Computed values

Calculations on BaFeRhP2 (space group I-4m2) with PBEsol yield an electronic density of states near the Fermi level (within about 0.2 eV) of 0.443 states/eV per atom.